First-principles data

α-ZrSi (Pnma), (001) surface by r2SCAN meta-GGA → surface energy σ 1.89 J m-2
LiGaGe-type BeLiSb (P6_3mc), (0001) facet by r2SCAN+rVV10 → surface energy σ 0.65 J m-2
GaInAg2S4 (I-4), (101) facet by r2SCAN+rVV10 → surface energy σ 0.57 J m-2
RuY2O6 (P2_1/c), (001) facet by r2SCAN+rVV10 → surface energy σ 0.96 J m-2
Tb2Pd5Ge2 (C2/m), (001) surface by r2SCAN meta-GGA → surface energy σ 1.34 J m-2
BeZn3Se4 (I-42m), (110) facet by r2SCAN meta-GGA → surface energy σ 0.45 J m-2
strontium orthoborate (R-3c), (0001) facet by r2SCAN meta-GGA → surface energy σ 0.60 J m-2
Ti6InBi (Pm-3), (111) surface by r2SCAN meta-GGA → surface energy σ 1.69 J m-2
HfCs2Se3 (Cmcm), (112) facet by r2SCAN+rVV10 (remark: perhaps lowered by a distortion) → surface energy σ 0.38 J m-2
MnIr7 (Fm-3m), (110) surface by r2SCAN meta-GGA → surface energy σ 2.85 J m-2
W7Mo24Pt (Fm-3m), (210) surface by r2SCAN meta-GGA → surface energy σ 3.36 J m-2
TaIrSr2O6 (C2/m), (11-1) facet by r2SCAN meta-GGA (remark: may be polar) → surface energy σ 1.46 J m-2